First-principles data

## nitrided Si(001)/SiO2 stack, Si atom (bonded to 3 O at 1.62 to 1.64 Å and 1 Si at 2.36 Å; 0.2 Å into the amorphous SiO2 from the interface) in a stack
HSE06 ΔSCF results
remark: atoms' shifts narrowly missed their lab check; one small model of the interface; the frozen core made Si's shifts 12% too large in test molecules; includes this model's interface dipole
core-level Si 2p binding-energy shift (relative to the mean line inside the Si): 2.58 eV